Task: estimate the r²SCAN result for the Cl2KNa(11-20) surface (R-3m) (t_film = 10.6 Å).
Answer: electron affinity 1.17 eV

Task: estimate the PBE+D3(BJ) result for the cubic Ag2O(111) surface (t_film = 11.1 Å).
Answer: electron affinity 4.57 eV